DFT results

Within DFT (LDA), V4Cr3Ru [Pmmm] is found to have a D(E) averaged from about 0.4 eV below to about 0.4 eV above EF of 0.686 states/eV per atom.